compound, space group, case, functional, remark, result
TiNbCAs, P-6m2, "P substituting for As (next to 6 Ti), 1 in 8", r²SCAN-L, -, density of states within about 0.4 eV of the Fermi level 0.324 states/eV per atom
La3Ir2, "R-3, No. 148", "Sr on the La site (10-fold site), 11.1% Sr doping", r2SCAN, -, density of states within about 0.4 eV of the Fermi level 0.671 states/eV per atom
hexagonal WC, -, "Si on the C site, 25% Si doping", TM, -, density of states within about 0.4 eV of the Fermi level 0.244 states/eV per atom
δ′-Ti2N, -, "Al on the Ti site, 5% Al doping", MS1, -, density of states within about 0.4 eV of the Fermi level 0.451 states/eV per atom
Au8InSn2, "C2/m, No. 12", -, LDA, -, density of states within about 0.4 eV of the Fermi level 0.330 states/eV per atom
Hf5Co2Au, "I4/mcm, No. 140", "neutral interstitial Hf, periodic cell with 32 atoms", SCAN+rVV10, -, density of states within about 0.4 eV of the Fermi level 0.834 states/eV per atom
AlB2-type TiB2, -, "Zn on the Ti site, 1 in every 8 substituted", MS1, -, density of states within about 0.4 eV of the Fermi level 0.159 states/eV per atom
Ca3N, "P63/mcm, No. 193", "neutral N vacancy defect, periodic cell with 24 atoms", SOGGA, -, density of states within about 0.4 eV of the Fermi level 0.690 states/eV per atom
Mg14AlSn, "P312, No. 149", "neutral Mg vacancy defect (next to 2 Al and 10 Mg), periodic cell with 48 atoms", LAK, -, density of states within about 0.4 eV of the Fermi level 0.403 states/eV per atom
MgSc2Sn, "P4/mmm, No. 123", -, HSE12s, -, density of states within about 0.4 eV of the Fermi level 0.778 states/eV per atom
Rh4Zn3Sb, I4/mmm, "neutral Zn-on-Sb antisite, 32-atom cell", r²SCAN+SOC, -, density of states within about 0.4 eV of the Fermi level 0.305 states/eV per atom
CrV2WN4, P-6m2, "neutral V vacancy, 32-atom cell", r²SCAN+rVV10, doubtful, density of states within about 0.4 eV of the Fermi level 0.319 states/eV per atom; spin polarisation near the Fermi level -9.22 %; net spin moment of the cell 0.146 μB; largest spin moment on one atom 1.831 μB
ZnV2O4, "I41/amd, No. 141", "As on the Zn site, 1 in every 4 substituted", PBEsol, not the ground state, density of states within about 0.4 eV of the Fermi level 0.587 states/eV per atom; spin polarisation near the Fermi level 62.62 %; net spin moment of the cell 16.28 μB; largest spin moment on one atom 1.672 μB
Fe4Si3Ge, "Im-3m, No. 229", -, SCAN, doubtful, density of states within about 0.4 eV of the Fermi level 0.391 states/eV per atom
SrPtNiGa2, "P4/nmm, No. 129", -, HISS, -, density of states within about 0.4 eV of the Fermi level 0.375 states/eV per atom
1T-TiSe2, -, -, vdW-DF3-opt1, -, density of states within about 0.4 eV of the Fermi level 0.344 states/eV per atom
Nb, -, "substitutional Fe atom, 1 in every 32 substituted", WC, -, density of states within about 0.4 eV of the Fermi level 1.329 states/eV per atom
SnSTe, "C2, No. 5", -, HSE06, -, density of states within about 0.4 eV of the Fermi level 0.178 states/eV per atom
Sr2Ag4SbAs3, C222, -, BEEF-vdW, -, density of states within about 0.4 eV of the Fermi level 0.254 states/eV per atom
Fe3PdNi4, "Pmma, No. 51", "neutral antisite Pd on the Fe sublattice (site 1 of 3), periodic cell with 32 atoms", WC, -, density of states within about 0.4 eV of the Fermi level 0.889 states/eV per atom; spin polarisation near the Fermi level -53.34 %; net spin moment of the cell 42.02 μB; largest spin moment on one atom 2.831 μB
Ti2NbIn, "Fm-3m, No. 225", -, r2SCAN, -, density of states within about 0.4 eV of the Fermi level 0.912 states/eV per atom
NbNi2Al, "P4/mmm, No. 123", "Au on the Ni site, 25% Au doping", PBEsol, -, density of states within about 0.4 eV of the Fermi level 0.724 states/eV per atom
HfZr4N5, I4/mmm, -, BLYP, -, density of states within about 0.4 eV of the Fermi level 0.343 states/eV per atom
Sr3AuIn3Ge2, P31m, "neutral Sr vacancy, 27-atom cell", HSE06, -, density of states within about 0.4 eV of the Fermi level 0.295 states/eV per atom